Mg2TiSn3O10 (Cm, #8)
functional: DFT-PBEsol
remark: doubtful: it includes the strain energy of another functional's geometry
energy of mixing ΔE_mix (reference states: MgTi2O5 and MgSn2O5, both in space group Cmcm): 20.29 meV/atom

MgTiSnO5 (Cmc2_1, #36)
functional: DFT-PBE
remark: doubtful: it includes the strain energy of another functional's geometry
energy of mixing ΔE_mix (reference states: MgTi2O5 and MgSn2O5, both in space group Cmcm): 29.62 meV/atom